Calculated properties

Q: What does rev-vdW-DF2 give for SiI2OCH(CH2N(CH3)2)(CH3) adsorbed on Ni/Si-terminated NiSi(111) precovered with 10.4 O per nm² (1.54 nm² cell) (remark: the surface itself rearranges; the layer rearranges into a lower form than its reference; an adsorbed state may be short-lived; may include a further rebuilding of the surface)?
A: The shortest N-Si distance (adsorbate N, surface Si) is 2.10 Å, the shortest adsorbate-surface Si-Si bond length is 2.39 Å, the longest intra-adsorbate C-C bond length is 1.54 Å, the maximum C-N bond length within the adsorbate is 1.53 Å, the carbon–oxygen bond length in the adsorbate is 1.44 Å and the oxygen–silicon bond length in the adsorbate is 1.65 Å.

Q: What does r²SCAN give for near-interfacial V_O in an amorphous La2O3/SiO2 bilayer, both layers amorphous (4.9 Å from interface 2 on the amorphous La2O3 side, bonded to 4 La atoms, E_F at the valence-band top of amorphous La2O3, relative to molecular O2) (remark: one site in one model; the defect moves or rebonds away from this site; a lower structure may be missing; not checked against measurements)?
A: The E_form(q = +2) is -0.08 eV.

Q: What does HSE06 ΔSCF on r2SCAN geometries give for a nearest-neighbor Cl_S–V_Mo pair in molybdenite (MoS2) (space group P63/mmc) (2H polytype, at the measured lattice, charge -3, atom: S with 2 Mo at 2.35 to 2.36 Å, 2.5 Å from the defect) (remark: such values missed their lab check, which had only other elements)?
A: The ΔE_B(S 2p) relative to the perfect crystal is -2.52 eV.

Task: estimate the harmonic transition-state theory on optB88-vdW//rev-vdW-DF2 result for AlCl3(ads) → AlCl2(ads) + Cl(ads) on the Mo(110) surface (remark: the same calculation in rev-vdW-DF2 missed its lab check on barriers; it probably has a faster way to split; no saddle, as the path falls straight to the products; further bonds break past the saddle).
Answer: log₁₀ of the forward rate constant k_f (s⁻¹) at 200 °C 9.8, log₁₀ of the forward rate constant k_f (s⁻¹) at 300 °C 10.2, log₁₀ of the forward rate constant k_f (s⁻¹) at 400 °C 10.4, log10 k_b (s⁻¹ per site, unit coverages) at 300 °C 6.7 and log₁₀ of the surface reaction probability per collision from the gas phase at 300 °C 0.0